{"compound": "C5H7S2Cl", "space_group": "Pnma, orthorhombic", "method": "r²SCAN+D4", "E_f [eV atom⁻¹]": -0.13}
{"compound": "YMnIn", "space_group": "Amm2", "method": "DFT (r2SCAN)", "E_f [eV atom⁻¹]": -0.35}
{"compound": "ilmenite-type CuVO3", "space_group": "R-3, rhombohedral", "method": "DFT (PBE)", "E_f [eV atom⁻¹]": -1.70}
{"compound": "chromium diboride", "space_group": "Fd-3m, cubic", "experiment": "CrB2 (P6/mmm): formation enthalpy -130 kJ/mol (298 K)", "method": "DFT (PBE)", "E_f [eV atom⁻¹]": 0.04}
{"compound": "vanadium(IV) oxide", "space_group": "Cm, monoclinic", "experiment": "V2O4 (P21/c): formation enthalpy -344 kcal/mol, or -2.49 eV/atom (298 K)", "method": "r²SCAN+U", "E_f [eV atom⁻¹]": -2.40}
{"compound": "ThUSb2As2", "space_group": "I4mm", "method": "r²SCAN+rVV10", "E_f [eV atom⁻¹]": -0.92}
{"compound": "black dioptase (CuSiO3)", "space_group": "R-3", "method": "DFT (r2SCAN)", "E_f [eV atom⁻¹]": -2.07}
{"compound": "YCr2Ge2", "space_group": "I4/mmm, tetragonal", "method": "DFT (PBE)", "E_f [eV atom⁻¹]": -0.38}
{"compound": "GaAlSiO4", "space_group": "P6_3, hexagonal", "method": "DFT (r2SCAN)", "E_f [eV atom⁻¹]": -2.57}
{"compound": "HfCo3Si2", "space_group": "P6/mmm", "method": "DFT (PBE)", "E_f [eV atom⁻¹]": -0.66}
{"compound": "RbLaS2", "space_group": "R-3m, rhombohedral", "method": "DFT (PBE)", "E_f [eV atom⁻¹]": -1.91}
{"compound": "Ce3B12N2", "space_group": "I4/mmm", "method": "DFT (r2SCAN)", "E_f [eV atom⁻¹]": -0.77}
{"compound": "wolframite-type scandium orthotantalate", "method": "DFT (r2SCAN)", "E_f [eV atom⁻¹]": -3.49}
{"compound": "Nb3TeI7", "space_group": "P3m1, trigonal", "method": "HSE06+D3", "E_f [eV atom⁻¹]": -0.64}
{"compound": "AlSiTe3", "space_group": "P-31m, trigonal", "method": "HSEsol", "E_f [eV atom⁻¹]": -0.36}
{"compound": "BeHAsO4·H2O", "space_group": "P1", "method": "r²SCAN+rVV10", "E_f [eV atom⁻¹]": -1.53}
{"compound": "CuScP2Se6", "space_group": "P-31c, trigonal", "method": "DFT (r2SCAN)", "E_f [eV atom⁻¹]": -0.60}
{"compound": "GdBi2I4Br", "space_group": "P21/m", "method": "r²SCAN+rVV10", "E_f [eV atom⁻¹]": -1.02}
{"compound": "Rb2CrP2", "space_group": "C2/m, monoclinic", "method": "r²SCAN+rVV10", "E_f [eV atom⁻¹]": -0.47}
{"compound": "YRh2Si2", "space_group": "I4/mmm, tetragonal", "method": "DFT (r2SCAN)", "E_f [eV atom⁻¹]": -1.19}
{"compound": "Bi4MnS7", "space_group": "C2/m, monoclinic", "method": "DFT (PBE)", "E_f [eV atom⁻¹]": -0.39}
{"compound": "LiPbLuF6", "space_group": "P-6", "method": "PBE0", "E_f [eV atom⁻¹]": -3.31}
{"compound": "MgHAsO4", "space_group": "P2_1/c, monoclinic", "method": "r²SCAN+D3", "E_f [eV atom⁻¹]": -1.79}
{"compound": "Gd2Rh2Pd2P3", "space_group": "I-4m2, tetragonal", "method": "DFT (r2SCAN)", "E_f [eV atom⁻¹]": -1.18}
{"compound": "BaMnRuH6", "space_group": "Cc, monoclinic", "method": "DFT (r2SCAN)", "E_f [eV atom⁻¹]": -0.40}
{"compound": "Mn3Fe2Si3", "space_group": "P63/mcm", "method": "DFT (PBE)", "E_f [eV atom⁻¹]": -0.35}
{"compound": "NaHS", "space_group": "Cc", "experiment": "NaHS (R-3m): formation enthalpy -0.8167 eV/atom (298 K)", "method": "DFT (r2SCAN)", "E_f [eV atom⁻¹]": -0.81}
{"compound": "MnBO3", "space_group": "C2/c, monoclinic", "method": "PBE+U", "E_f [eV atom⁻¹]": -2.32}
{"compound": "PrHCl2", "space_group": "P6_3/mmc, hexagonal", "method": "optB86b-vdW", "E_f [eV atom⁻¹]": -1.95}
{"compound": "Be2PN3", "space_group": "Cc, monoclinic", "method": "DFT (PBE)", "E_f [eV atom⁻¹]": -0.97}
{"compound": "NaLi2Sb", "space_group": "Fm-3m, cubic", "method": "DFT (PBE)", "E_f [eV atom⁻¹]": -0.58}
{"compound": "Co2OsPd2", "space_group": "P6_3/mmc, hexagonal", "method": "DFT (r2SCAN)", "E_f [eV atom⁻¹]": 0.09}